DFT results

[DFT-r2SCAN] CdZrN2 in P3m1: theoretical smallest valence-to-conduction band gap at the same k-point = 1.664 eV
[DFT-PBEsol] ScTiFe2C in P4/mmm, in the ScMnFe2C lattice: mean nearest-neighbour (NN) spacing = 2.069 Å, average distance from the Ti site to its 2 nearest neighbors = 1.909 Å
[HSE06+D3] HfZr3Se12 in Cm, +1.5% uniaxial strain along [010]: a-axis length = 10.76 Å, lattice constant b = 7.588 Å, lattice constant c = 10.40 Å, crystal density = 5.979 g/cm^3, mean nearest-neighbour (NN) spacing = 2.527 Å, shortest Se nearest-neighbour distance = 2.330 Å
[r²SCANh] Li2NiBr5 in Cm (remark: doubtful): theoretical bandgap = 0.69 eV